{"compound": "F6FeMnSn", "space_group": "C2, monoclinic", "method": "hybrid DFT (HSE06)", "net magnetic moment μ [μ_B/atom]": 1.00}
{"compound": "Ru2CuAl3", "space_group": "P4/nmm", "method": "DFT (r2SCAN)", "E_f [eV atom⁻¹]": -0.62}
{"compound": "NbSc2Zn", "space_group": "P4/mmm, tetragonal", "system": "(110) facet, 8.7 Å thick film", "method": "DFT-PBEsol", "DOS within ~0.2 eV of EF [states/eV per atom]": 1.141}
{"compound": "Au3Cu2In3Pd", "space_group": "P-62m, hexagonal", "method": "PET-MAD-S 1.6 (machine-learned potential)", "lowest zone-centre optic mode frequency (negative when imaginary) [1/cm]": 25.06}
{"compound": "HfSe3TeV", "space_group": "Cm, monoclinic", "system": "2D sheet, 1L", "method": "r²SCAN+D3(BJ)", "DOS within ~0.2 eV of EF [states/eV per atom]": 0.343, "spin polarization around the Fermi energy [%]": 65.45, "maximum local spin moment [μB]": 1.606}
{"compound": "O2Si", "space_group": "Ibam, orthorhombic", "system": "cadmium incorporated on the silicon sublattice (CdSi) (site 2 of 2), doped with 16.7% cadmium", "method": "rSCAN", "net spin magnetization integrated over the cell [μB]": 2, "maximum local spin moment [μB]": 0.565}
{"compound": "Co3Fe2Pd3", "space_group": "P-4m2, tetragonal", "system": "neutral cobalt vacancy (VCo) (next to 2 Co, 4 Fe and 6 Pd), 32-atom supercell, elemental reference states", "method": "DFT (r2SCAN)", "ΔEf [eV]": 1.46}
{"compound": "Br5Fr4Tl", "space_group": "I4, tetragonal", "system": "(110) facet, 16.0 Å thick film", "method": "hybrid DFT (HSE06)", "calculated VBM–CBM gap [eV]": 4.48}